Computed values

Formula	Space group	Method	Bulk elastic modulus [GPa]	expt.
Mg₂SiO₄ (dimagnesium silicate)	Fd3̄m	r²SCAN	192	bulk modulus 182 GPa (ringwoodite, isothermal, high-pressure XRD)
TiTa7Fe4Ir6Sn8	P-4m2	PBEsol	197	-